According to r²SCAN, the Li_Zn–Li_i pair in ZnO (charge 0, Cs symmetry, local vibrational mode: the 3rd highest of 8, mostly of atoms other than the defect's Li and Li) (remark: the structure may be metastable in r2SCAN; may lie within the host's longitudinal optical band) has a fraction of the mode's kinetic energy on one O atom 1.82 Å from the defect Li atom of 0.25, a fraction of the mode's kinetic energy on one O atom 1.81 Å from the defect Li atom of 0.15, a mode kinetic energy fraction on the defect Li with the longer nearest-neighbor Li–O distance of 0.05, a modal KE fraction on the defect Li with the smaller d_min(Li–O) of 0.04, a proportion of the vibrational mode's kinetic energy carried by an O neighbour 1.95 Å away from the Li of the defect (greater share of 2 such neighbours) of 0.04 and a fraction of the mode's kinetic energy on an O atom 1.95 Å from the defect's Li (smaller fraction of 2 such atoms) of 0.02.